DFT results

| Formula | Functional | Remark | Result |
|---|---|---|---|
| melt-quenched amorphous AlHfON (29.1 at.% Al, 10.8 at.% Hf, 49.9 at.% O and 10.2 at.% N) | r2SCAN with HSE06's shift | a learned potential made the glass | calculated Tauc band gap 4.58 eV; optical constant n at 633 nm 1.894 |
| melt-quenched amorphous germanium lanthanum tellurium oxide (Ge₀.₇₂La₀.₀₅Te₀.₂₃O₁.₉₇₅) | r2SCAN with HSE06's shift | a learned potential made the glass | calculated Tauc band gap 4.24 eV; optical constant n at 633 nm 1.809 |
| melt-quenched amorphous Se-Te-Ge-Sb (25 at.% Te, 23 at.% Ge and 23 at.% Sb, balance Se) | r2SCAN with HSE06's shift | a learned potential made the glass; this method failed a lab check: Tauc gap, between like materials | calculated Tauc band gap 0.776 eV |
| melt-quenched amorphous silicon aluminum yttrium oxide (Si₀.₅₈Al₀.₂₉Y₀.₁₃O₁.₇₉) | r2SCAN with HSE06's shift | a learned potential made the glass | calculated Tauc band gap 6.61 eV; optical constant n at 633 nm 1.578 |
| melt-quenched amorphous Hf-W-O (cation ratio Hf:W = 84:16) | r2SCAN with HSE06's shift | a learned potential made the glass | calculated Tauc band gap 4.42 eV; optical constant n at 633 nm 2.052 |
| melt-quenched amorphous Ta-Al-O (cation ratio Ta:Al = 78:22) | r2SCAN with HSE06's shift | a learned potential made the glass | calculated Tauc band gap 4.71 eV; optical constant n at 633 nm 2.029 |
| melt-quenched amorphous Si-Y-O (cation ratio Si:Y = 80:20) | r2SCAN with HSE06's shift | a learned potential made the glass | calculated Tauc band gap 6.65 eV; optical constant n at 633 nm 1.593 |
| melt-quenched amorphous tin gallium oxide (Sn₀.₆₇Ga₀.₃₃O₁.₈₃₅) | r2SCAN with HSE06's shift | a learned potential made the glass | calculated Tauc band gap 2.41 eV; optical constant n at 633 nm 2.020 |
| melt-quenched amorphous As-Te-Ge (41 at.% Te and 18 at.% Ge, balance As) | r2SCAN with HSE06's shift | a learned potential made the glass; this method failed a lab check: Tauc gap, between like materials | calculated Tauc band gap 0.701 eV |
| melt-quenched amorphous zirconium aluminum tantalum oxide (Zr₀.₅₃Al₀.₃₆Ta₀.₁₁O₁.₈₇₅) | r2SCAN with HSE06's shift | a learned potential made the glass | calculated Tauc band gap 5.11 eV; optical constant n at 633 nm 2.035 |
| melt-quenched amorphous Se-Ge-S-Sn (29 at.% Ge, 21 at.% S and 8 at.% Sn, balance Se) | r2SCAN with HSE06's shift | a learned potential made the glass; this method failed a lab check: Tauc gap, between like materials | calculated Tauc band gap 1.67 eV |
| melt-quenched amorphous Hf-Ti-Ta-O (cation ratio Hf:Ti:Ta = 86:9:5) | r2SCAN with HSE06's shift | a learned potential made the glass | calculated Tauc band gap 4.52 eV; optical constant n at 633 nm 2.130 |
| amorphous Si58Ca42 oxide | r2SCAN with HSE06's shift | a learned potential made the glass | calculated Tauc band gap 6.29 eV; optical constant n at 633 nm 1.612 |
| melt-quenched amorphous Zr/Si-doped HfO₂ (7 cation % Zr and 5 cation % Si) | r2SCAN with HSE06's shift | a learned potential made the glass | calculated Tauc band gap 5.48 eV; optical constant n at 633 nm 2.070 |
| amorphous Ti46Nb32Ta22 oxide | r2SCAN with HSE06's shift | a learned potential made the glass | calculated Tauc band gap 4.14 eV; optical constant n at 633 nm 2.259 |
| amorphous Al39Zr37Hf24 oxide | r2SCAN with HSE06's shift | a learned potential made the glass | calculated Tauc band gap 5.39 eV; optical constant n at 633 nm 2.012 |
| melt-quenched amorphous Ta-Ba-O (cation ratio Ta:Ba = 94:6) | r2SCAN with HSE06's shift | a learned potential made the glass | calculated Tauc band gap 4.65 eV; optical constant n at 633 nm 2.049 |
| melt-quenched amorphous niobium hafnium tantalum oxide (Nb₀.₅₇Hf₀.₃₁Ta₀.₁₂O₂.₃₄₅) | r2SCAN with HSE06's shift | a learned potential made the glass | calculated Tauc band gap 4.38 eV; optical constant n at 633 nm 2.064 |
| amorphous Al51Lu41Zr8 oxynitride with 38% N | r2SCAN with HSE06's shift | a learned potential made the glass | calculated Tauc band gap 4.06 eV; optical constant n at 633 nm 2.066 |
| amorphous Si64Ca36 oxynitride with 58% N | r2SCAN with HSE06's shift | a learned potential made the glass | calculated Tauc band gap 4.72 eV; optical constant n at 633 nm 1.876 |
| melt-quenched amorphous HfYON (19 at.% Hf, 19 at.% Y, 52.7 at.% O and 9.3 at.% N) | r2SCAN with HSE06's shift | a learned potential made the glass | calculated Tauc band gap 3.92 eV; optical constant n at 633 nm 2.135 |
| melt-quenched amorphous tin silicon zinc oxide (Sn₀.₆₄Si₀.₂₁Zn₀.₁₅O₁.₈₅) | r2SCAN with HSE06's shift | a learned potential made the glass | calculated Tauc band gap 2.77 eV; optical constant n at 633 nm 1.932 |
| melt-quenched amorphous aluminum silicon boron oxide (Al₀.₄₂Si₀.₃B₀.₂₈O₁.₆₅) | r2SCAN with HSE06's shift | a learned potential made the glass | calculated Tauc band gap 6.61 eV; optical constant n at 633 nm 1.546 |
| melt-quenched amorphous indium hafnium tungsten oxide (In₀.₇₄Hf₀.₁₉W₀.₀₇O₁.₇) | r2SCAN with HSE06's shift | a learned potential made the glass | calculated Tauc band gap 3.13 eV; optical constant n at 633 nm 2.107 |
| melt-quenched amorphous indium tungsten gallium oxide (In₀.₇₃W₀.₁₆Ga₀.₁₁O₁.₇₄) | r2SCAN with HSE06's shift | a learned potential made the glass | calculated Tauc band gap 3.07 eV; optical constant n at 633 nm 2.093 |
| amorphous In47Ge20Sn17Al16 oxide | r2SCAN with HSE06's shift | a learned potential made the glass | calculated Tauc band gap 2.70 eV; optical constant n at 633 nm 1.968 |
| melt-quenched amorphous YHfAlON (25.7 at.% Y, 9.7 at.% Hf, 6.7 at.% Al, 37.6 at.% O and 20.3 at.% N) | r2SCAN with HSE06's shift | a learned potential made the glass | calculated Tauc band gap 3.65 eV; optical constant n at 633 nm 2.203 |
| melt-quenched amorphous Se-Si-Ge-Te (27 at.% Si, 25 at.% Ge and 18 at.% Te, balance Se) | r2SCAN with HSE06's shift | a learned potential made the glass; this method failed a lab check: Tauc gap, between like materials | calculated Tauc band gap 1.08 eV |
| melt-quenched amorphous AlSiON (20.2 at.% Al, 17.9 at.% Si, 53.9 at.% O and 8.1 at.% N) | r2SCAN with HSE06's shift | a learned potential made the glass | calculated Tauc band gap 5.82 eV; optical constant n at 633 nm 1.660 |
| melt-quenched amorphous Te-Si-Ge (29 at.% Si and 17 at.% Ge, balance Te) | r2SCAN with HSE06's shift | a learned potential made the glass; this method failed a lab check: Tauc gap, between like materials | calculated Tauc band gap 0.914 eV |
| melt-quenched amorphous AlMgBaON (32.4 at.% Al, 7.9 at.% Mg, 3.5 at.% Ba, 48.9 at.% O and 7.3 at.% N) | r2SCAN with HSE06's shift | a learned potential made the glass | calculated Tauc band gap 4.77 eV; optical constant n at 633 nm 1.734 |
| amorphous Y53Al35Zr12 oxide | r2SCAN with HSE06's shift | a learned potential made the glass | calculated Tauc band gap 5.55 eV; optical constant n at 633 nm 1.918 |